First-principles data

compound & space group & case & theory & remark & result \\
\hline
Hf$_8$Ga$_2$C$_3$N$_3$ & P$\bar{3}$m1 & V$_\text{N}^{0}$ center (site 2 of 2), 48-atom cell & r2SCAN & - & mean outward relaxation of the nearest neighbours around the defect 0.050 angstrom; largest host-atom relaxation distance 0.061 angstrom \\
Ge5Si3 & P-4m2 & neutral Si vacancy (next to 2 Ge and 2 Si), 32-atom cell & r2SCAN & - & mean outward relaxation of the nearest neighbours around the defect -0.123 angstrom; largest host-atom relaxation distance 0.242 angstrom \\
La$_4$IrSe$_2$S & P2/m & Se$_\text{S}^{0}$ center, 32-atom cell & r2SCAN & - & mean outward relaxation of the nearest neighbours around the defect 0.051 angstrom; largest host-atom relaxation distance 0.059 angstrom \\
Hf2Nb4CN5 & P3m1 & neutral Nb vacancy (site 4 of 4), 48-atom cell & r2SCAN & - & mean outward relaxation of the nearest neighbours around the defect 0.068 angstrom; largest host-atom relaxation distance 0.104 angstrom \\
ordered InAs$_{0.5}$Sb$_{0.5}$ & Pmc2$_1$ & In$_\text{Sb}^{0}$ center, 32-atom cell & r2SCAN & - & mean outward relaxation of the nearest neighbours around the defect -0.019 angstrom; largest host-atom relaxation distance 0.251 angstrom \\
PdAl4Si & I41/amd & neutral Al vacancy, 48-atom cell & r2SCAN & - & mean outward relaxation of the nearest neighbours around the defect -0.034 angstrom; largest host-atom relaxation distance 0.217 angstrom \\
ordered Ta$_{0.4375}$Nb$_{0.5625}$ & Pm$\bar{3}$m & V$_\text{Ta}^{0}$ center (site 2 of 3), 32-atom cell & r2SCAN & - & mean outward relaxation of the nearest neighbours around the defect -0.165 angstrom; largest host-atom relaxation distance 0.167 angstrom \\
ZrPt3Se5Te3 & P3m1 & neutral Se vacancy (site 3 of 5), 36-atom cell & r2SCAN+rVV10 & doubtful: the result may have an error that comes from the set-up or the analysis & mean outward relaxation of the nearest neighbours around the defect -0.041 angstrom \\
ordered Hf$_{0.5}$Ti$_{0.5}$O$_2$ & Pnc2 & Hf$_\text{Ti}^{0}$ center, 24-atom cell & HSE06 & - & mean outward relaxation of the nearest neighbours around the defect 0.121 angstrom; largest host-atom relaxation distance 0.137 angstrom \\
KLiZnTe$_2$ & I$\bar{4}$m2 & Te$_\text{Zn}^{0}$ center, 25-atom cell & r2SCAN & - & mean outward relaxation of the nearest neighbours around the defect 0.352 angstrom; largest host-atom relaxation distance 0.612 angstrom \\
La$_2$Pd$_4$P$_3$ & C2 & V$_\text{P}^{0}$ center (6-fold site), 36-atom cell & r2SCAN & - & mean outward relaxation of the nearest neighbours around the defect -0.007 angstrom; largest host-atom relaxation distance 0.195 angstrom \\
Ge6S3Se2Te & Cm & neutral Se-on-Ge antisite (next to 4 S, 1 Se and 1 Te), 36-atom cell & PBEsol & - & mean outward relaxation of the nearest neighbours around the defect 0.206 angstrom; largest host-atom relaxation distance 0.536 angstrom \\
LaPt & Cmcm & V$_\text{Pt}^{0}$ center, 24-atom cell & r2SCAN & - & mean outward relaxation of the nearest neighbours around the defect 0.040 angstrom; largest host-atom relaxation distance 0.123 angstrom \\
Ga$_4$Al$_2$P$_3$Sb$_3$ & Pm & V$_\text{P}^{0}$ center (site 1 of 3), 24-atom cell & r2SCAN & - & mean outward relaxation of the nearest neighbours around the defect -0.155 angstrom; largest host-atom relaxation distance 0.551 angstrom \\
CsSc$_3$Cu$_2$Te$_6$ & C2/m & V$_\text{Sc}^{0}$ center (6-fold site), 36-atom cell & r2SCAN & - & mean outward relaxation of the nearest neighbours around the defect 0.013 angstrom; largest host-atom relaxation distance 0.083 angstrom \\
Ba$_2$SrZn$_2$Ga$_2$ & R$\bar{3}$m & V$_\text{Sr}^{0}$ center, 28-atom cell & r2SCAN & - & mean outward relaxation of the nearest neighbours around the defect -0.014 angstrom; largest host-atom relaxation distance 0.116 angstrom \\
TaPdCu$_4$ & F$\bar{4}$3m & V$_\text{Cu}^{0}$ center, 24-atom cell & r2SCAN & - & mean outward relaxation of the nearest neighbours around the defect -0.132 angstrom; largest host-atom relaxation distance 0.158 angstrom \\
Na$_3$Ca$_2$BiO$_6$ & Fddd & V$_\text{Ca}^{0}$ center, 24-atom cell & r2SCAN & - & mean outward relaxation of the nearest neighbours around the defect 0.140 angstrom; largest host-atom relaxation distance 0.208 angstrom \\
Pt9Sn2Bi & P4/mmm & neutral Sn vacancy, 24-atom cell & r2SCAN & - & mean outward relaxation of the nearest neighbours around the defect -0.057 angstrom; largest host-atom relaxation distance 0.186 angstrom \\
Cu$_2$HfBr$_6$ & R$\bar{3}$ & V$_\text{Cu}^{0}$ center, 36-atom cell & r2SCAN+D3(BJ) & - & mean outward relaxation of the nearest neighbours around the defect -0.071 angstrom; largest host-atom relaxation distance 0.331 angstrom \\
Ru$_3$Co$_5$ & Cmm2 & V$_\text{Co}^{0}$ center (next to 8 Co and 4 Ru), 32-atom cell & r2SCAN & - & mean outward relaxation of the nearest neighbours around the defect -0.018 angstrom; largest host-atom relaxation distance 0.066 angstrom \\
Sc$_2$In$_3$GaN$_6$ & C2/m & In$_\text{Sc}^{0}$ center, 36-atom cell & r2SCAN & - & mean outward relaxation of the nearest neighbours around the defect 0.035 angstrom \\
GeSi11 & R3 & neutral Si vacancy (site 3 of 7), 48-atom cell & r2SCAN & - & mean outward relaxation of the nearest neighbours around the defect -0.134 angstrom; largest host-atom relaxation distance 0.192 angstrom \\
Ac4CoCl5 & C2/m & neutral Cl vacancy (6-fold site), 30-atom cell & r2SCAN & - & mean outward relaxation of the nearest neighbours around the defect -0.043 angstrom; largest host-atom relaxation distance 0.228 angstrom \\